Formula  Symmetry  System  Functional  Remark  Result  lab value
PtPd9Au2  P4/mmm  neutral Pd vacancy (site 1 of 4), 24-atom cell  r2SCAN  -  average outward displacement of the defect's nearest neighbors -0.050 Å; maximum host-atom displacement Δr_max 0.083 Å  -
Bi2Ge3O9  P63/m  Be substituting for Bi, 1 in 4  HLE17  -  total magnetic moment per cell 0.971 μB; largest on-site spin moment 0.085 μB  -
LuBiO₄  P2/c  (010) surface plane, film thickness 10.8 Å  HSE06  doubtful: the cells may differ in a second way, such as a distortion that only some of them made, so their differences needn't come from the stated change  EA 5.67 eV  -
Pb₇Se₆Te  C2/m  (100) surface plane, film thickness 13.6 Å  HISS  doubtful: it includes the strain energy of another functional's geometry  surface energy σ 0.24 J m-2  -
FePt₂Ni₆  C2/m  (100) surface plane, film thickness 7.7 Å  PET-OMat-S (machine-learned potential)  -  surface energy σ 2.35 J m-2  -
Ti5ZnGa2  I4/mmm  (100) surface, 9.9 Å film  HISS  -  computed band gap 0.00 eV  -
CaSb2O4  C2/m  -  r2SCAN  doubtful: it relaxed to a cell whose proportions differ from the given one's by over 8%  V/N 16.8 Å3/atom  -
ThTa₂O₇  C2/m  fluorine at the oxygen position (site 1 of 7), 1 of 28 replaced  PBEsol  -  substitution energy 0.78 eV  -
TiNi₃Al₆  Amm2  -  PBEsol  -  N(E) within ~0.4 eV of E_F 0.497 states/eV per atom  -
Sr3Ag2In9  C2/m  neutral In interstitial, 28-atom cell  HSE06  -  N(E) within ~0.4 eV of E_F 0.287 states/eV per atom  -
BaHBr₂  P2/m  neutral oxygen in an interstitial position, 32 atoms/cell  HSE06  -  computed largest gap near E_F 5.768 eV; computed E_LUMO − E_HOMO 5.768 eV  -
HfW₃Mo₄N₈  Pm  selenium at the nitrogen position (site 2 of 8), 1 of 16 replaced  PBEsol  -  N(E) within ~0.4 eV of E_F 0.381 states/eV per atom  -
copper trifluoride  -  ultrathin sheet  PBEsol+DMFT  -  maximum long-time d-shell magnetic moment in the paramagnetic phase 1.796 μB; largest equal-time local magnetic moment of any d shell 1.844 μB  -
Yb₉Si₁₃Ge₂  Cm  middle one of the dopant pairs  r2SCAN  -  shortest Ge···Ge pair distance d_min 3.777 Å  -
MgAg₂SiS₄  I-42m  (100) surface plane, film thickness 13.7 Å  HSE06  -  computed minimum direct energy gap 2.229 eV  -
zeta-niobia  -  vanadium at the niobium position, with 12.5% vanadium  DD-r²SCANH  -  computed largest gap near E_F 4.227 eV; computed E_LUMO − E_HOMO 4.227 eV  undoped Nb2O5 (phase not stated): band gap = 3.4 eV (approximate)